[PET-MAD-S 1.6 (machine-learned potential)] magnesium cadmium telluride (MgCdTe2) (P-4m2), (001)-plane biaxial strain: +3%, cell clamped out of plane: strain energy per atom = 14.01 meV per atom, average in-plane stress (tensile positive) = 2.082 GPa
[PET-OMat-S (machine-learned potential)] Al3PAs2 (Imm2), (001)-plane biaxial strain: -1.5%: strain energy per atom = 3.644 meV per atom, average in-plane stress (tensile positive) = -1.744 GPa
[DFT (LDA)] indium bismuth oxide (InBiO4) (P2/c), (001)-plane biaxial strain: +1.5%: strain energy per atom = 4.148 meV per atom, average in-plane stress (tensile positive) = 3.335 GPa
[DFT (PBEsol)] InB3N4 (P-43m), (111)-plane biaxial strain: +1%: strain energy per atom = 2.502 meV per atom, average in-plane stress (tensile positive) = 5.348 GPa